magnesium germanium nitride in R-3m, #166, -0.5% axial strain in the [1-100] direction | HSE06 | cell volume per atom: 9.3 Å^3/atom